Simulation summary

- antimony atom replacing gallium in a free-standing GaTe monolayer: rev-vdW-DF2 (remark: such values missed their lab check) (+2/+1) CTL above the VBM -0.36 eV, (+2/+1) CTL below the CBM 1.81 eV, (+2/+1) transition level referenced to vacuum -5.86 eV, (+1/0) CTL above the VBM 0.24 eV, (+1/0) CTL below the CBM 1.21 eV, (+1/0) transition level referenced to vacuum -5.26 eV
- Mo-substitutional Si in freestanding ML 2H-MoTe2: rev-vdW-DF2 (remark: its spin or shape changed in this method; such values missed their lab check) (+2/+1) CTL above the VBM -0.53 eV, (+2/+1) CTL below the CBM 1.63 eV, (+2/+1) transition level referenced to vacuum -5.61 eV, (+1/0) CTL above the VBM -0.06 eV, (+1/0) CTL below the CBM 1.17 eV, (+1/0) transition level referenced to vacuum -5.14 eV